DFT results

| crystal | space group | system | expt. | theory | remark | result |
|---|---|---|---|---|---|---|
| TaMoSe4 | P-6m2 | neutral V_Mo, 24-atom host supercell | - | DFT (PBE) | - | DOS within ~0.4 eV of EF 0.703 states/eV per atom |
| TiSnS3Se | P3m1 | neutral Se vacancy, 24-atom cell, from the pure elements | - | r²SCAN+rVV10 | doubtful: it includes the strain energy of another functional's geometry | E_f 1.46 eV |
| In4GaP5 | Cm | neutral V_P (site 1 of 5), 30-atom simulation cell, with respect to the elemental phases | - | DFT-LDA | doubtful: it includes the strain energy of another functional's geometry | E_f 2.38 eV |
| GeTe (germanium telluride) | - | (100)-cut slab, ≈12 Å thick, Ge → Sn substitution at the outermost Ge sites | - | revPBE | doubtful | workfunction 3.51 eV |
| CsCl (cesium chloride) | Cmmm | S_Cl, 25% S-doped, under -3% (110) epitaxial strain | undoped CsCl (Pm-3m): band gap 8.1 eV | HSE06 hybrid DFT | - | calculated largest gap near EF 2.762 eV; calculated energy gap between occupied and unoccupied states 0.904 eV; net spin magnetisation per cell 1 μB; maximum spin magnetic moment on a single atom 0.815 μB |
| InGaSe2 | R3m | sheet, 2 layers | - | PBE+D3(BJ) | doubtful | ionization potential 5.38 eV |
| TaW2 | Fmmm | - | - | EAM (force field) | - | cell volume per atom 16.4 Å³ per atom |
| 1T-SnSe2 | P-3m1 | sheet, 1 layer | bulk SnSe2 (P-3m1): band gap 1.02 eV | r²SCAN+D3(BJ) | - | calculated band gap 1.12 eV |
| Pd2Au3Ag | C2/m | (010) slab, 12.8 Å thick layer | - | r²SCAN+rVV10 | doubtful | DOS within ~0.2 eV of EF 0.370 states/eV per atom |
| Pb5S4Se | C2/m | - | - | PW91 | doubtful: it includes the strain energy of another functional's geometry | enthalpy of formation -0.58 eV per atom |
| Cd8TeS3Se4 | R3m | - | - | DFT (PBEsol) | - | cell volume per atom 27.6 Å³ per atom |
| Na2Zn2S3 | P21/c | - | - | DFT (PBEsol) | - | shortest interatomic contact 2.304 angstrom |
| Na3In2CoO6 | C2/m | - | - | DFT (PBEsol) | - | cell volume per atom 11.4 Å³ per atom |
| half-Heusler LiMgAs | - | (110) slab, 6.6 Å thick layer | - | DFT (PBE) | - | specific surface energy 0.67 J/m² |
| SnSiGe2 | R3m | neutral V_Sn, 28-atom simulation cell, with respect to the elemental phases | - | SevenNet-0 (machine-learned potential) | - | E_f 0.81 eV |
| SnGe | F-43m | (110) slab, d_slab = 8.8 Å, hydrogen termination | - | optB88-vdW | - | ionization potential 4.76 eV |